Calculated properties

With r2SCAN, we obtain for EuCu₂Sb₂ (P4/nmm, no. 129) an absolute local spin moment on Eu including SOC of 6.82 μB.